When KCdAcCl6 (P-31c) is calculated with r²SCAN+rVV10, the energy above the convex hull is 107 meV per atom, the cohesive energy is 3.77 eV atom⁻¹, the ρ is 3.43 g/cm³ and the formation energy with SOC is -2.217 eV atom⁻¹. When SrLaRu2Si2 (P4mm) is calculated with r2SCAN, the lightness (L*) is 72, the CIELAB a* is -1, the b* coordinate in CIELAB colour space is 6 and the C* (CIELAB color) is 6. When Rh2PtGa (P4/mmm) is calculated with r2SCAN, the elastic shear modulus is 85.1 GPa, the modulus of elasticity in tension is 228 GPa, the Poisson's ratio σ is 0.34, the ρ is 13.8 g/cm³, the bulk modulus B is 239 GPa and the elastic anisotropy index Aᵁ is 1.2. When BiIn$_2$Te (Cmcm) is calculated with r²SCAN+rVV10, the average atomic basin volume of indium from Bader analysis is 25.7 Å³, the average atomic basin volume of bismuth from Bader analysis is 36.5 Å³ and the average atomic basin volume of tellurium from Bader analysis is 42.3 Å³. We ran r2SCAN on SrY4S5 (C2/m) and found that its B$_0$ is 85 GPa. When C$_{18}$H$_{14}$O (P$\bar{1}$) is calculated with r²SCAN+rVV10, the m$_h$* at 8° from [101] is 4.5 mₑ, the m$_h$* at 13° from [10$\bar{1}$] is 7.6 mₑ and the effective mass of holes at 8° to the ac-plane normal is 25 mₑ. We ran r2SCAN on F$_5$RbSe (Pnma) and found that its density of states effective mass for electrons is 1.3 mₑ, its N$_C$ (300 K) is 3.6e+19 cm⁻³, its energy separation to the next conduction band is 0.51 eV, its hole effective mass is 18 mₑ, its valence-band density-of-states effective mass is 17 mₑ and its valence band effective density of states N$_v$ at 300 K is 1.7e+21 cm⁻³. We ran r²SCAN+rVV10 shifted to the HSE06 gap on As$_2$K$_5$Li (P6$_3$/mmc) and found that its calculated absorption onset energy minus bandgap is 0.35 eV, its direct absorption onset at α = 10 μm⁻¹ is 2.15 eV, its direct optical absorption coefficient α at λ = 589 nm is 9.6 per μm and its limiting efficiency of a 0.5-micrometre-thick solar cell based on the direct absorption spectrum is 20.7 %. When La2Pd5Si (I4mm) is calculated with r2SCAN, the calculated E$_{gap}$ is 0.00 eV. When Br$_2$OSc$_2$ (C2/m) is calculated with r²SCAN+rVV10, the hole effective mass perpendicular to the ab plane is 1.6 mₑ, the hole eff. mass (b direction) is 1.8 mₑ and the hole effective mass along [100] is 11 mₑ. When Al$_3$Pd$_2$Rh (P4/mmm) is calculated with r2SCAN, the B$_0$ is 184 GPa. When AsDyPt (P6$_3$/mmc) is calculated with r2SCAN, the Dy 5d partial density of states at the Fermi level per eV per Dy atom is 0.34, the Pt 5d partial density of states at the Fermi level per eV per Pt atom is 0.081, the As 4s partial density of states at the Fermi level per eV per As atom is 0.010 and the As 4p partial density of states at the Fermi level per eV per As atom is 0.092. We ran r2SCAN on Ga$_5$La$_4$Ni$_2$ (P2/m) and found that its average atomic basin volume of lanthanum from Bader analysis is 24.4 Å³, its average atomic basin volume of nickel from Bader analysis is 19.0 Å³ and its average atomic basin volume of gallium from Bader analysis is 24.6 Å³. When CdMgPo$_2$ (R3m) is calculated with r²SCAN+rVV10, the N(E$_F$) including spin-orbit coupling is 0.008 per eV per atom. When ScHfGe4 (Amm2) is calculated with r2SCAN, the ΔE$_f$ is -0.54 eV atom⁻¹. When FeIn$_2$Se$_3$Te (P1) is calculated with r²SCAN+rVV10, the average atomic basin volume of iron from Bader analysis is 15.3 Å³, the average atomic basin volume of indium from Bader analysis is 21.8 Å³, the average atomic basin volume of tellurium from Bader analysis is 40.0 Å³ and the average atomic basin volume of selenium from Bader analysis is 33.9 Å³. We ran r2SCAN on CoNi$_3$Sc$_2$ (P6$_3$/mmc) and found that its magnitude of e²qQ/h at the Co site is 43.2 MHz, its highest NQR transition frequency for Co is 8.67 MHz, its EFG V$_{zz}$ (Ni) is -3.20 ×10²¹ V/m², its η of the EFG at Ni is 0.19, its magnitude of e²qQ/h at the Ni site is 12.6 MHz and its highest NQR transition frequency for Ni is 6.31 MHz. We ran r2SCAN on NZn$_3$Zr$_3$ (Fd$\bar{3}$m) and found that its real dielectric function ε$_1$(633 nm) is -0.14 and its ε″(633 nm) is 18. We ran r2SCAN on CoMn$_2$ (C2/m) (remark: metallic, and in good metals electrons carry most of the heat) and found that its B/G ratio is 1.75, its compressional wave velocity is 5.22 km s⁻¹, its transverse acoustic velocity is 2.97 km s⁻¹, its Debye sound velocity v$_D$ is 3.30 km s⁻¹, its Debye temp. is 423 K and its theoretical minimum κ$_L$ is 1.1 W m-1 K-1. We ran r2SCAN on FeCo4 (C2/m) and found that its Fe 3d partial density of states at the Fermi level per eV per Fe atom is 0.39 and its Co 3d partial density of states at the Fermi level per eV per Co atom is 0.74. We ran r²SCAN+rVV10 on Cl$_6$LiNpSn (P$\bar{3}$1c) and found that its saturation magnetisation μ_0M_s is 0.19 T. We ran r²SCAN+U on TaVO4 (P2/c) and found that its C44 is 86.5 GPa, its C55 is 117 GPa, its C66 is 93.0 GPa, its C15 is -3.8 GPa, its C25 is -13.0 GPa and its C35 is -34.3 GPa. We ran r²SCAN+rVV10 on C$_{14}$H$_{16}$N$_8$O$_4$Pt (P$\bar{1}$) and found that its C11 is 22.0 GPa, its C12 is 10.4 GPa, its C13 is 10.9 GPa, its C22 is 22.7 GPa, its C23 is 6.3 GPa and its C33 is 20.8 GPa. We ran r2SCAN on AlGePt$_6$ (I$\bar{4}$2m) and found that its ΔE$_f$ is -0.52 eV atom⁻¹.